Simulation summary

Compound; Case; Functional; Remark; Result
a 2-atom Ni cluster on α-cristobalite SiO2(101) with 2.4 OSiMe3 and 2.4 OH per nm²; lowest heaped or upright form; r2SCAN+rVV10; an atom lies within the surface; "d_min(Ni-Ni) in the cluster 2.10 Å; nearest-neighbour distance to surface H 1.85 Å; Bader charge transfer from the cluster to the support (positive when the cluster loses electrons) 0.07 e; net spin magnetisation of the cluster by Hirshfeld partitioning 2.0 Bohr magnetons; energy to detach the cluster from the support with its shape held frozen (positive if bound) 1.15 eV"
a 4-atom Ni cluster on monolayer MoTe2; lowest flat-lying form; r2SCAN+rVV10; "an atom lies within the surface; the flat form isn't level"; "d_min(Ni-Ni) in the cluster 2.49 Å; nearest-neighbour distance to surface Mo 2.28 Å; Bader charge transfer from the cluster to the support (positive when the cluster loses electrons) -0.95 e; net spin magnetisation of the cluster by Hirshfeld partitioning 0.0 Bohr magnetons; energy to detach the cluster from the support with its shape held frozen (positive if bound) 9.84 eV"